LiNiO<sub>2</sub> (lithium nickel oxide) (C2/m, No. 12), temperature: 300 by r2SCAN+U (remark: without scattering by spins) => lattice thermal conductivity in its best direction at 300 K by the Boltzmann equation in r2SCAN+U 27.97 W/(m K), mean lattice thermal conductivity with one isotope of each element at 300 K by the Boltzmann equation in r2SCAN+U 16.03 W/(m K), lattice thermal conductivity along a at 300 K by the Boltzmann equation in r2SCAN+U 13.07 W/(m K), lattice thermal conductivity along b at 300 K by the Boltzmann equation in r2SCAN+U 27.97 W/(m K), lattice thermal conductivity along c at 300 K by the Boltzmann equation in r2SCAN+U 6.41 W/(m K)
layered lithium chromium oxide (R-3m, No. 166), temperature: 300, grain: 20 by r2SCAN+U (remark: without scattering by spins) => lattice thermal conductivity in its best direction at 300 K by the Boltzmann equation in r2SCAN+U 20.21 W/(m K), mean lattice thermal conductivity with one isotope of each element at 300 K by the Boltzmann equation in r2SCAN+U 15.48 W/(m K), lattice thermal conductivity along a at 300 K by the Boltzmann equation in r2SCAN+U 20.21 W/(m K), lattice thermal conductivity along b at 300 K by the Boltzmann equation in r2SCAN+U 20.21 W/(m K), lattice thermal conductivity along c at 300 K by the Boltzmann equation in r2SCAN+U 5.27 W/(m K)